Computed values

| Formula | Symmetry | System | Method | Remark | Surface energy γ [J/m²] |
|---|---|---|---|---|---|
| BeAl2SiO6 | Pmna | (010) surface | r²SCAN | - | 1.6 |
| K3Na2Ag3Sn4O12 | C2/m | (101) surface | r²SCAN | - | 0.7 |
| Gd2LiNaSi4N8 | Pca21, orthorhombic | (110) surface plane | r²SCAN | - | 2.2 |
| Zr8C5O4 | Immm | (105) surface | r²SCAN | - | 1.8 |
| tin diselenide | P2/m, monoclinic | (10-1) surface plane | r²SCAN+rVV10 | - | 0.2 |
| TiZr2Si | P42/n, tetragonal | (110) surface plane | r²SCAN | - | 1.8 |
| Al2CaSiO6 | C2, monoclinic | (22-1) surface plane | r²SCAN | - | 1.4 |
| silver fluoride | P63/mmc, hexagonal | (20-21) surface plane | r²SCAN | may be polar | 0.5 |
| Al8Zn3Mo4Si | P4/mmm, tetragonal | (101) surface plane | r²SCAN | - | 1.5 |
| Be23Zn8GeTe32 | P-42m, tetragonal | (110) surface plane | r²SCAN | - | 0.3 |
| beryllium sulfide | Pc, monoclinic | (010) surface plane | r²SCAN | - | 0.6 |
| Re5W3Zr4 | R-3m, rhombohedral | (01-11) surface plane | r²SCAN | - | 3.1 |